DFT results

We ran transition-state theory on optB88-vdW//r2SCAN+rVV10 (no better than guessing on published processes) on the initial uptake of MoCl5 after the inhibitor thiophene (100 Pa; a full layer wherever it stays) on bare W(110) surface versus an amorphous Si3N4 surface with 4.3 NH2 per nm² and 4.3 NH per nm² (precursor gas at 10 Pa) (remark: r2SCAN+rVV10 missed its lab check on sticking probabilities; first steps on ideal surfaces, not a film's selectivity; one patch of a glass that a learned potential made; the limits are for a further step that takes 1 s or no time; the slab has a lower form; this approach missed its lab check on selectivity; uptake on Si3N4 may be too high; uptake on W(110) is rough) and found that its lower bound on the base-10 logarithm of the uptake rate on W(110) relative to Si3N4 at 250 °C is -1.4, its lower bound on the base-10 logarithm of the uptake rate on W(110) relative to Si3N4 at 400 °C is -5.0, its lower bound on the base-10 logarithm of the uptake rate on W(110) relative to Si3N4 at 550 °C is -6.9, its log10(uptake rate on W(110) / uptake rate on Si3N4) at 250 °C, upper limit is 0.0, its log10(uptake rate on W(110) / uptake rate on Si3N4) at 400 °C, upper limit is 0.0 and its log10(uptake rate on W(110) / uptake rate on Si3N4) at 550 °C, upper limit is 0.4.
We ran DFT-HSE06 on Ga on Si's site next to Zn on Si's site in diamond cubic Si in Fd-3m (charge 0, spin 1/2, about Cs symmetry, nucleus: Si with 4 Si at 2.36 to 2.37 Å, 3.82 Å from the atom with the most spin, mean of 2 alike) (remark: probably depends on the cell's size; the isotropic part lacks core polarization) and found that its eigenvalue of A(²⁹Si) closest to zero is -2.41 MHz, its intermediate-magnitude principal value of the ²⁹Si hyperfine tensor is -2.57 MHz and its largest-magnitude principal component of A(²⁹Si) is -11.5 MHz.
We ran DFT-r2SCAN on an In atom (bonded to 6 O; 2.58 Å from the defect) at interstitial H (charge -1; as a hydroxyl; nearest metals In at 2.6 Å, In at 2.6 Å, In at 3.2 Å, Ga at 3.3 Å and Zn at 3.7 Å) in amorphous In-Ga-Zn oxide (In:Ga:Zn = 3:1:1) (remark: not checked against measurements; a learned potential made the glass; metals trap two of the electrons, and in HSE06 such forms are almost never as stable as charge +1; without the cell's charged background, about 0.2 eV higher per unit of positive charge; with the core hole its sign may differ) and found that its In 1s XPS binding energy shift (initial-state approximation) referenced to the mean of all In sites in the defect-free film is 0.34 eV and its initial-state In 1s core-level shift (CLS) from the same atom's binding energy in the pristine structure is 0.30 eV.
When an O atom (bonded to 2 In and 2 Zn; 2.88 Å from the defect) at an O vacancy holding two H (charge +2; as one H on metal and a hydroxyl; the missing O was bonded to 2 In and 1 Zn; nearest metals Zn at 1.9 Å, In at 2.0 Å, In at 2.3 Å, In at 3.2 Å and In at 3.4 Å) in amorphous In-Zn-O with In:Zn = 1:1 is calculated with DFT-r2SCAN (remark: not checked against measurements; a learned potential made the glass; without the cell's charged background, about 0.2 eV higher per unit of positive charge; with the core hole its sign may differ), the O 1s XPS binding energy shift (initial-state approximation) referenced to the mean of all O sites in the defect-free film is 0.12 eV and the initial-state O 1s core-level shift (CLS) from the same atom's binding energy in the pristine structure is 0.19 eV.
We ran RPBE//rev-vdW-DF2 on surface-bound Ni(CH3CH(CH2)NC(CH3)NCH(CH3)CH3) on the aluminum/nickel-terminated (110) facet of NiAl (remark: the same calculation in rev-vdW-DF2 missed its lab check) and found that its ΔE_form (ref. Ni(s), CH4(g), NH3(g), H2(g)) is 10.02 eV.
We ran rev-vdW-DF2 on MoF6(ads) → MoF5(ads) + F(ads) on the Mo(321) surface (remark: this method missed its lab check; it probably has a faster way to split; no saddle, as the path falls straight to the products; a reactant or product has no intact minimum; further bonds break past the saddle) and found that its barrier along the proposed path, relative to the gas-phase reactant is -3.42 eV.
When the band of the symmetric N-H stretch of hydrogen-bonded NH2 bonded to Si (one mode per cell) at the reacting site after the step N-H* + MoF6 → N-MoF5* + HF on β-Si3N4(0001) with 6.0 NH2 and 6.0 NH per nm² (1.5 nm² cell) is calculated with r2SCAN+rVV10 (remark: such values missed their lab check in r2SCAN+rVV10; the product may have lower forms; rough for a hydrogen-bonded group), the ν_anh (Morse estimate) is 3329 cm⁻¹.
We ran DFT-r2SCAN on an In atom (bonded to 4 O and 1 H; to 5 O without the defect; 1.95 Å from the defect) at interstitial H (charge -1; as H on metal; nearest metals In at 1.9 Å, In at 1.9 Å, In at 2.4 Å, Zn at 2.7 Å and In at 3.0 Å) in a-InGaZnO (In:Ga:Zn = 10:1:1) (remark: such values missed their lab check, which had only other elements; a learned potential made the glass; usually not the lowest form at this charge) and found that its C_Q(¹¹⁵In) is 302 MHz and its quadrupole asymmetry parameter η is 0.58.
We ran DD-PBE0 on HSE06 geometries on a C monovacancy in 3C-SiC in F-43m (3C polytype, charge +1, spin 1/2, about Cs symmetry, nucleus: Si with 3 C at 1.86 to 1.90 Å, 3.22 Å from the atom with the most spin, mean of 2 alike) and found that its net spin within the atom's Voronoi cell is 0.151 electrons.
When Ta substituting for Al in tetragonal Al3Ti in I4/mmm (lowest-energy inequivalent site, rich limits bounded by the elemental phases or spontaneous vacancy formation, competing compounds not considered) is calculated with PBEsol on r2SCAN geometries (remark: not checked against measurements), the defect formation energy of dissolved Ta, Ti-rich chemical potentials, bulk Ta reference is 0.19 eV and the defect formation energy of dissolved Ta, Al-rich chemical potentials, bulk Ta reference is 0.72 eV.
When wurtzite-structure Zn0.67Mg0.33O with 4.17% cation-site occupancy by zirconium and 4.17% charge-compensating metal-site vacancies (cell and ions relaxed to zero stress, single Zn28Mg16Zr2O48 SQS cell) is calculated with r2SCAN+rVV10, the mean basal-plane Born effective charge of Zn (⊥ c) is 2.01 e, the average Born effective charge of Zn, ∥ c is 2.06 e, the mean basal-plane Born effective charge of Mg (⊥ c) is 1.89 e, the average Born effective charge of Mg, ∥ c is 2.04 e, the mean basal-plane Born effective charge of Zr (⊥ c) is 3.99 e and the average Born effective charge of Zr, ∥ c is 4.67 e.
When the reaction SbOF(g) + e⁻ → SbO(g) + F⁻(g) is calculated with CCSD(T)//ωB97X-D3(BJ) (remark: not checked against measurements), the Eth (thermochemical, 0 K) is 1.36 eV.